First-principles data

1. Ca:ZrO2 in the antipolar Pbca phase, 6.25 cation% Ca, with compensating V_O on 3.12% of O sites, 0% biaxial strain relative to the polar phase's (111) plane, lowest-energy orientation for this phase, one Zr30Ca2O62 SQS cell: r2SCAN+rVV10 (remark: not checked against measurements; the polar phase is strongly distorted) energy relative to the polar Pca21 film -11.9 meV per formula unit
2. tetragonal (P42/nmc) HfO2 with In on 6.25% of the cation sites and compensating vacancies on 1.56% of the O sites, clamped to the polar phase's (001) plane at 0% biaxial strain, in its own lowest orientation, one quasi-random Hf30In2O63 cell: r2SCAN+rVV10 (remark: this method missed its lab check; the tetragonal cell is distorted, and is tetragonal only on average) energy relative to the polar Pca21 film 53.7 meV per formula unit
3. ZrO2 + 12.5 at.% Ti (cation basis), orthorhombic Pbca, antipolar, +2% biaxial strain relative to the polar phase's (111) plane, lowest-energy orientation for this phase, one Zr28Ti4O64 SQS cell: PBEsol (remark: not checked against measurements; the polar phase is strongly distorted) energy relative to the polar Pca21 film 17.1 meV per formula unit
4. polar orthorhombic HfO2 (space group 29) with a cation-site Ti fraction of 12.5%, -2% biaxial strain relative to the polar phase's (001) plane, lowest-energy orientation for this phase, one Hf28Ti4O64 SQS cell: LDA (remark: not checked against measurements) energy relative to the polar Pca21 film -21.8 meV per formula unit